PBEsol+D3 run on orthorhombic Cs2LiSb (Cmcm, no. 63) (remark: doubtful) finished: hole mass (harmonic mean over directions) = 2.331 m_e
r²SCAN run on triclinic MgCd3HgSeTe4 (P1, no. 1) finished: hole mass (harmonic mean over directions) = 0.257 m_e, shear modulus (Hill average) = 14.28 GPa, Young's modulus (Hill average) = 38.46 GPa, energy of mixing from Cd4HgSeTe4 and Mg4HgSeTe4 in the I-4 structure = 0.861 meV/atom, Poisson's ratio (Hill average) = 0.347, longitudinal speed of sound in a polycrystal = 3.268 km/s
r²SCAN run on monoclinic InAl3As2Sb2 (Cm, no. 8) finished: hole mass (harmonic mean over directions) = 0.219 m_e, shear modulus (Hill average) = 33.06 GPa, Young's modulus (Hill average) = 83.78 GPa, Poisson's ratio (Hill average) = 0.267, Vickers hardness (empirical estimate) = 4.992 GPa, longitudinal speed of sound in a polycrystal = 4.827 km/s
r²SCAN run on tetragonal CsK2OCl (P4/mbm, no. 127) (remark: doubtful) finished: hole mass (harmonic mean over directions) = 0.967 m_e
r²SCAN run on orthorhombic PbInGaO4 (Imma, no. 74) finished: hole mass (harmonic mean over directions) = 0.880 m_e
GGA-PBEsol run on Cd3ZnS3Se (Cm) finished: hole mass (harmonic mean over directions) = 0.300 m_e, shear modulus (Hill average) = 19.26 GPa, Young's modulus (Hill average) = 52.28 GPa, Poisson's ratio (Hill average) = 0.357, longitudinal speed of sound in a polycrystal = 4.172 km/s
rVV10 run on monoclinic InGa5Se5S (Cm, no. 8), freestanding sheet, 1 layer thick (remark: doubtful) finished: hole mass (harmonic mean over directions) = 3.538 m_e
r2SCAN+D3(BJ) run on monoclinic ordered InSe0.625S0.375 (Cm, no. 8) finished: hole mass (harmonic mean over directions) = 0.264 m_e, energy of mixing from InS and InSe in the R-3m structure = 3.078 meV/atom
HSE06+D3(BJ) run on monoclinic Cu3AlIn2Se6 (C2, no. 5) finished: hole mass (harmonic mean over directions) = 0.335 m_e, energy of mixing from CuAlSe2 and CuInSe2 in the P-4m2 structure = -8.217 meV/atom
r²SCAN run on monoclinic Sn5S6 (C2/m, no. 12) finished: hole mass (harmonic mean over directions) = 0.417 m_e
r2SCAN+rVV10 run on ZrSSe (P2/m), sheet, 2 layers finished: hole mass (harmonic mean over directions) = 0.217 m_e
r2SCAN+D3(BJ)-ATM run on MoReS4 (Pm), sheet, 2 layers finished: hole mass (harmonic mean over directions) = 0.861 m_e
DFT-LDA run on BeZn2S3 (Imm2) finished: hole mass (harmonic mean over directions) = 0.440 m_e
r2SCAN+D3(BJ) run on monoclinic LaYO4 (Cm, no. 8) finished: hole mass (harmonic mean over directions) = 1.634 m_e
r2SCAN+rVV10 run on monoclinic Sr3CoC3P2N (Pm, no. 6) (remark: doubtful) finished: hole mass (harmonic mean over directions) = 0.721 m_e
HSE12 run on tetragonal SrGa2S4 (I422, no. 97) finished: hole mass (harmonic mean over directions) = 0.809 m_e